First-principles data

Crystal, Space group, System, Theory, Calculated band-gap energy [eV]
TiMg, Pm-3m, "(110) surface, 11.8 Å film", DFT (PBE), 0.00